Simulation summary

Task: estimate the r²SCAN result for Ti₅Ge₂As₂ [Cmce, no. 64].
Answer: unscreened Drude ħω_p 1.95 eV, minimum Drude plasma frequency over polarization directions 1.75 eV, ħω of the lowest plasmon 19.13 eV, solar absorptance of an opaque sample 48 %, luminous transmittance T_lum for a 10 nm thin film 33 % and hyperbolic window width 0.00 eV

Task: estimate the r²SCAN result for PtAl [C2/m].
Answer: Pt–Al nearest-neighbor distance 2.57 Å